First-principles data

According to ωB97M-V//r²SCAN+rVV10, the reaction O-H* + RuCp2 → O-Ru(C5H5)* + CpH (RuCp2 = bis(cyclopentadienyl)ruthenium) at a full inhibitor layer of acetic acid (bound by AcOH + OH* → C2H3O2* + H2O; 0.7 per nm²) on methylated amorphous SiO2 with 2.8 × 10¹⁴ Si-CH3/cm² and 1.4 × 10¹⁴ OH/cm² (SiOCH model) (1.45 nm² cell) (remark: not checked against measurements; one patch of a glass that a learned potential made; the slab may have a lower form) has a ΔE‡ relative to the separated reactants of 2.26 eV, a reaction barrier from the adsorbed state of 2.89 eV, a ΔE‡ shift of the TS level by the inhibitor (inhibited − uninhibited, best site on each) of 0.61 eV, a reaction energy with the products still adsorbed, referenced to the separated reactants of 1.33 eV and a reaction energy to the fully separated products, referenced to the separated reactants of 2.61 eV.

According to rev-vdW-DF2//r²SCAN+rVV10, the reaction Ru(tmm)(CO)3 → Ru(tmm)(CO)2* + CO (Ru(tmm)(CO)3 = tricarbonyl(trimethylenemethane)ruthenium) at a full inhibitor layer of acetylacetone (enol) (bound by Hacac + OH* → C5H7O2* + H2O; 3.6 per nm²) on amorphous Al2O3 with 7.2×10¹⁴ OH/cm² (1.11 nm² cell) (remark: not checked against measurements; a higher saddle may lie on the way; a surface atom is drawn up, over an unknown barrier; an unconfirmed saddle; one patch of a glass that a learned potential made; the slab has a lower form) has a ΔE‡ relative to the separated reactants of 2.27 eV, a reaction barrier from the adsorbed state of 2.77 eV and a ΔE‡ shift of the TS level by the inhibitor (inhibited − uninhibited, best site on each) of 1.40 eV.

According to rev-vdW-DF2//r²SCAN+rVV10, the reaction Hf(OtBu)4 → Hf(OtBu)3* + OtBu* (Hf(OtBu)4 = tetrakis(tert-butoxo)hafnium) at a full inhibitor layer of 3-hexyne (bound by hexyne → C6H9* + ½ H2; 3.4 per nm²) on W(110) (clean surface) (1.48 nm² cell) (remark: not checked against measurements; a surface atom is drawn up, over an unknown barrier; from a constrained structure, not a true saddle) has a ΔE‡ relative to the separated reactants of 4.88 eV, a reaction barrier from the adsorbed state of 5.60 eV and a ΔE‡ shift of the TS level by the inhibitor (inhibited − uninhibited, best site on each) of 7.11 eV.

At the HSE06-D3(BJ)//r²SCAN+rVV10 level, the reaction N-H* + Ru(EtCp)2 → N-Ru(EtCp)* + EtCpH (Ru(EtCp)2 = bis(ethylcyclopentadienyl)ruthenium) at a full inhibitor layer of dichlorodimethylsilane (bound by SiMe2Cl2 + H* → SiC2H6Cl* + HCl; 2.6 per nm²), less one molecule per cell, on amorphous Si3N4, surface groups: 4.3 NH2/nm² + 4.3 NH/nm² (1.16 nm² cell) (remark: not checked against measurements; its edge-sharing tetrahedra may be unusually reactive; one patch of a glass that a learned potential made; the slab has a lower form) shows a ΔE‡ relative to the separated reactants of 2.02 eV, a reaction barrier from the adsorbed state of 3.03 eV, a ΔE‡ shift of the TS level by the inhibitor (inhibited − uninhibited, best site on each) of 0.34 eV, a reaction energy with the products still adsorbed, referenced to the separated reactants of 0.97 eV and a reaction energy to the fully separated products, referenced to the separated reactants of 1.91 eV.